When the band of the O-H stretch of hydrogen-bonded OH bonded to Si (2 modes per cell) at the reacting site before the step Hf-O-H* + HfCl4 → Hf-O-HfCl3* + HCl (earlier: HfCl4 binds at O-H and loses Cl as HCl, then H2O replaces the grafted group's Cl with OH, releasing HCl (three times)) on Q³ α-cristobalite SiO₂(101) surface (4.9 SiOH nm⁻²) (cell covering 1.6 square nanometres) is calculated with rev-vdW-DF2 (remark: not checked against measurements), the IR intensity per cell with the field normal to the surface is 440 km/mol.

When the band of the bend of CH bonded to two C and Hf (mixed with the C-C stretch of CH bonded to two C and Hf; the highest in wavenumber of 5 such; 2 modes per cell) at the reacting site after the step N-H* + HfCp(NMe2)3 → N-Hf(C5H5)(NMe2)2* + HNMe2 on β-Si₃N₄(0001) with surface densities of 6.0 nm⁻² for NH₂ and 6.0 nm⁻² for NH (cell covering 1.5 square nanometres) is calculated with rev-vdW-DF2 (remark: not checked against measurements; the product may have lower forms), the IR intensity per cell with the field normal to the surface is 0.8 km/mol.

When the band of the symmetric Si-Cl stretch of Cl bonded to Si (mixed with the Ge-Si stretch of Si bonded to three Cl and Ge; skeletal bend at Si bonded to three Cl and Ge; one mode per cell) at the reacting site after the step SiCl2(g) + Cl* → SiCl3* (at a surface Ge atom next to Si) on Cl-capped (001) face of silicon with 2×1 periodicity (cell covering 2.4 square nanometres) is calculated with GGA-PBEsol (remark: not checked against measurements; the product may have lower forms), the IR intensity per cell with the field normal to the surface is 19 km/mol.

When the band of the O-H stretch of weakly hydrogen-bonded OH bonded to three Mg and Mo (2 modes per cell) at the reacting site after the step O-H* + MoO2Cl2 → O-MoO2Cl* + HCl on hydroxylated MgO(111), with 13.1 bridging OH per nm² (cell covering 0.9 square nanometres) is calculated with r²SCAN+rVV10 (remark: not checked against measurements; the product may have lower forms), the IR intensity per cell with the field normal to the surface is 11 km/mol.

When the band of the O-H stretch of hydrogen-bonded OH bonded to two Hf and Mo (one mode per cell) at the reacting site after the step Mo(CO)6 → Mo(CO)5* + CO on (-111) facet of monoclinic HfO₂ hydroxylated to 2.3 terminal and 2.3 bridging OH sites per nm² (cell covering 1.3 square nanometres) is calculated with GGA-PBEsol (remark: not checked against measurements; the product may have lower forms), the IR intensity per cell with the field normal to the surface is 2.8 km/mol.

We ran r²SCAN+rVV10 on the band of the Si-Si stretch of SiH3 bonded to Si (mixed with the motion of the slab's own bonds; one mode per cell) at the reacting site after the step SiH4(g) → SiH3* + H* (at the two atoms of one dimer (bare Si and bare Si)) on clean Si0.75Ge0.25(001)-2×1 (cell covering 2.4 square nanometres) (remark: not checked against measurements; this method's intensities are noisy on Si and Ge, and weak ones by twofold or more; the product may have lower forms) and found that its IR intensity per cell with the field normal to the surface is 0.3 km/mol.

When the band of the rock of CH3 bonded to Si (mixed with the rock of CH3 bonded to Al and Si; the 2nd highest in wavenumber of 3 such; 2 modes per cell) at the reacting site after the step SiMe3(NMe2) → SiMe3* + NMe2* on bare AlN(10-10) (cell covering 0.9 square nanometres) is calculated with GGA-PBEsol (remark: not checked against measurements; the product may have lower forms; rough, from few k-points), the absolute IR intensity A per cell (E ∥ surface, both directions summed) is 590 km/mol.

When the band of the rock of GeH3 bonded to Si (mixed with the motion of the slab's own bonds; 2 modes per cell) at the reacting site after the step GeH4(g) → GeH3* + H* (at the two atoms of one dimer (bare Si and bare Si)) on clean Si0.25Ge0.75(001)-2×1 (cell covering 2.5 square nanometres) is calculated with GGA-PBEsol (remark: not checked against measurements; the product may have lower forms; rough, from few k-points), the absolute IR intensity A per cell (E ∥ surface, both directions summed) is 46 km/mol.